DFT results

At the r2SCAN+rVV10 with HSE06 band edges level, Pbcn W2C(010) on F-43m ErAuSn(110) (remark: this method failed a lab check: a barrier's change between two metals on one substrate; 4f levels left out) shows an electron barrier of 0.12 eV and a hole barrier of -0.10 eV.
According to r2SCAN with HSE06 band edges, ScSb on Si(111) (remark: this method failed its lab check) has an electron barrier of 0.27 eV and a hole barrier of 0.85 eV.
According to r2SCAN with HSE06 band edges, Ir on InAlAs2(110) (remark: this method failed a lab check: a barrier's change between two contacts on one III–V crystal; this method failed a lab check: a barrier's change between two nitrides or other such compounds on Si or Ge) has an electron barrier of 0.41 eV and a hole barrier of 0.95 eV.
At the r2SCAN+rVV10 with HSE06 band edges level, monolayer Bi2Se3 on Cd(0001) (remark: this method failed a lab check: a barrier's change between two contacts, against spectra) shows an electron barrier of -0.962 eV and a hole barrier of 1.734 eV.
According to r2SCAN with hybrid band edges, a 1L WSe2 channel with an Al0.8Si0.2N1.07 dielectric (remark: a learned potential made the glass; this method failed its lab check) has an electron barrier of 1.448 eV.
At the r2SCAN+rVV10 with HSE06 band edges level, the 1L Bi2Te3/Ga (010) interface (remark: this method failed a lab check: a barrier's change between two contacts, against spectra) shows an electron barrier of -0.873 eV and a hole barrier of 1.311 eV.
At the r2SCAN+rVV10 with HSE06 band edges level, the Al (111)–LiAlO2 (100) interface shows an electron barrier of 2.28 eV.
At the r2SCAN with hybrid band edges level, a Ga2AsP channel with an YO0.91N0.39 dielectric (remark: a learned potential made the glass; this method failed its lab check) shows an electron barrier of 0.654 eV.
According to r2SCAN+rVV10 with HSE06 band edges, the Au (001)–LaGaO3 (010) interface has an electron barrier of 2.65 eV.
At the r2SCAN+rVV10 with HSE06 band edges level, Fm-3m TaC(100) on Pnma SnS(100) (remark: this method failed a lab check: a barrier's change between two metals on one substrate) shows an electron barrier of -0.01 eV.
At the r2SCAN+rVV10 with HSE06 band edges level, the 1L BiOCl/PtTe2 interface (remark: this method failed a lab check: a barrier's change between two contacts, against spectra) shows an electron barrier of -0.256 eV.
At the r2SCAN+rVV10 with HSE06 band edges level, Fm-3m PaN(111) on 4H SiC(0001)A (remark: this method failed a lab check: a barrier's change between two metals on one substrate) shows an electron barrier of 1.77 eV and a hole barrier of 1.37 eV.
According to r2SCAN+rVV10 with HSE06 band edges, the 1L Bi2Te3/NbN (100) interface (remark: this method failed a lab check: a barrier's change between two contacts, against spectra) has an electron barrier of -1.121 eV and a hole barrier of 1.559 eV.
At the r2SCAN with HSE06 band edges level, the W/InGaAs2 (001) interface (remark: this method failed a lab check: a barrier's change between two contacts on one III–V crystal; this method failed a lab check: a barrier's change between two nitrides or other such compounds on Si or Ge) shows an electron barrier of -0.10 eV and a hole barrier of 0.62 eV.
At the r2SCAN+rVV10 with HSE06 band edges level, the 1L Bi2Se3/VS2 interface (remark: this method failed a lab check: a barrier's change between two contacts, against spectra) shows an electron barrier of -0.011 eV.
At the r2SCAN with HSE06 band edges level, the HfSi/InGaAs2 (110) interface (remark: this method failed a lab check: a barrier's change between two contacts on one III–V crystal; this method failed a lab check: a barrier's change between two nitrides or other such compounds on Si or Ge) shows an electron barrier of -0.17 eV and a hole barrier of 0.69 eV.
At the r2SCAN+rVV10 with HSE06 band edges level, Pm-3m YPt3(100) on Pnma PbCl2(100) (remark: this method failed a lab check: a barrier's change between two metals on one substrate) shows an electron barrier of 0.69 eV.
According to r2SCAN with hybrid band edges, a 1L WS2 channel with a Nb0.7Ta0.3O2.5 dielectric (remark: a learned potential made the glass; this method failed its lab check) has an electron barrier of -0.072 eV.
According to r2SCAN+rVV10 with HSE06 band edges, hexagonal YCu5 (0001) on a rhombohedral GeSb2Te4 (0001) substrate (remark: this method failed a lab check: a barrier's change between two metals on one substrate) has an electron barrier of -0.07 eV and a hole barrier of 0.19 eV.
At the r2SCAN+rVV10 with HSE06 band edges level, P63/mmc AlTi4N3(0001) on Pnma BiCuS2(001) (remark: this method failed a lab check: a barrier's change between two metals on one substrate) shows an electron barrier of -0.02 eV.
According to r2SCAN+rVV10 with HSE06 band edges, TaN (10-10) (P-62m) on a wurtz-stannite Cu2MgSiS4 (110) substrate (remark: this method failed a lab check: a barrier's change between two metals on one substrate) has an electron barrier of 1.43 eV and a hole barrier of 1.68 eV.
According to r2SCAN+rVV10 with HSE06 band edges, C49 ZrSi2 (010) on a cubic Bi4Si3O12 (100) substrate (remark: this method failed a lab check: a barrier's change between two metals on one substrate) has an electron barrier of 2.06 eV.
According to r2SCAN+rVV10 with HSE06 band edges, monolayer PbI2 on Cd(10-10) (remark: this method failed a lab check: a barrier's change between two contacts, against spectra) has an electron barrier of -0.303 eV.
According to r2SCAN+rVV10 with HSE06 band edges, cubic PtAl (110) on a skutterudite IrSb3 (110) substrate (remark: this method failed a lab check: a barrier's change between two metals on one substrate) has an electron barrier of 0.87 eV and a hole barrier of -0.17 eV.